Sb3Ga2P5 (space group R3m, #160) by DFT-PBEsol -> formation energy 0.1 eV atom⁻¹